Calculated properties

## a free-standing (111) film of 3 cation layers cut from polar orthorhombic (Pca21) HfO2, polar axis c, with 4 H2O taken up on each face per 45 Å² cell
one-shot HSE06 on r2SCAN+rVV10 orbitals and geometries results
remark: not checked against measurements; some molecules are loosely bound and turn easily; sensitive to the arrangement of H; the k-mesh can miss a band edge
electron affinity (from the bulk band edge, polarization's positive face): 0.04 eV
electron affinity (from the bulk band edge, polarization's negative face): 2.50 eV